{"compound": "Cs2Rb2AuI2Cl", "space_group": "No. 10", "method": "r2SCAN", "mean clamped-ion dielectric constant": 2.781, "mean long-wavelength refractive index": 1.668}
{"compound": "CdGaSbSe", "space_group": "No. 160", "system": "under biaxial strain of -2% in the (0001) plane", "method": "PET-OMAD-S (machine-learned potential)", "elastic strain energy [meV/atom]": 6.840, "direction-averaged in-plane stress σ_ip (positive for tension) [GPa]": -2.002}
{"compound": "SrPb3S4", "space_group": "No. 166", "system": "+0.5% uniaxial strain parallel to [1-100]", "method": "PBEsol", "elastic strain energy [meV/atom]": 0.129, "σ_uniaxial (tensile > 0) [GPa]": 0.319}
{"compound": "MgV2O6", "space_group": "No. 12", "method": "HSE06", "remark": "doubtful: this method may have relaxed the cell to another structure than the given one", "calculated energy gap [eV]": 4.19}
{"compound": "LiBeAs", "space_group": "No. 129", "system": "under biaxial strain of +3% in the (100) plane", "method": "LDA", "calculated E_g (direct) [eV]": 1.051}
{"compound": "BeCdGe2P4", "space_group": "No. 82", "method": "MACE-MPA-0 (machine-learned potential)", "average volume per atom [Å^3/atom]": 20.3}
{"compound": "Pb5SnS4Se2", "space_group": "No. 164", "system": "under biaxial strain of -1.2% in the (11-20) plane", "method": "r2SCAN", "lattice parameter a [Å]": 4.226, "length of lattice vector c [Å]": 20.60, "density ρ [g cm⁻³]": 7.434, "mean nearest-neighbour distance [Å]": 2.959, "minimum first-shell distance around Se [Å]": 3.033, "d_max from Se to its first coordination shell [Å]": 3.061}
{"compound": "SrNi2Cd", "space_group": "No. 166", "method": "r2SCAN", "remark": "without LO-TO splitting", "highest-frequency Γ mode without LO–TO splitting [1/cm]": 238}
{"compound": "FeRu3Si4", "space_group": "No. 229", "method": "LDA", "average volume per atom [Å^3/atom]": 11.7}
{"compound": "MgPb5SSe5", "space_group": "No. 10", "system": "under biaxial strain of +4.5% in the (001) plane", "method": "PET-OMat-S (machine-learned potential)", "lowest q = 0 optical phonon frequency ν_opt (minus sign if imaginary) [1/cm]": -37.47}
{"compound": "YSc3S8", "space_group": "No. 1", "method": "rev-vdW-DF2", "remark": "doubtful: it includes the strain energy of another functional's geometry", "enthalpy of formation [eV atom⁻¹]": -1.77}
{"compound": "Ti6BAs2", "space_group": "No. 189", "method": "PBEsol", "density of electronic states g(E) within roughly 0.2 eV on either side of the Fermi level [states/eV per atom]": 0.390, "polycrystalline shear modulus in the Voigt-Reuss-Hill approximation [GPa]": 106.7, "E_VRH [GPa]": 262.1, "elastic stiffness coefficient c11 [GPa]": 310.1, "elastic stiffness coefficient c12 [GPa]": 98.44, "elastic stiffness coefficient c13 [GPa]": 95.09}
{"compound": "HfZrCN", "space_group": "Pmma", "method": "SCAN", "average volume per atom [Å^3/atom]": 12.1}
{"compound": "MoCu2Al", "space_group": "No. 194", "method": "r²SCAN-L", "calculated energy gap [eV]": 0.00}
{"compound": "Ti5Mo", "space_group": "No. 2", "method": "r2SCAN", "lattice parameter a [Å]": 2.870, "b-axis length [Å]": 5.422, "length of lattice vector c [Å]": 6.932, "density ρ [g cm⁻³]": 5.522, "mean nearest-neighbour distance [Å]": 2.637}
{"compound": "CrB4", "space_group": "No. 71", "system": "+0.8% uniaxial strain parallel to [100]", "method": "r2SCAN", "calculated energy gap [eV]": 0.00}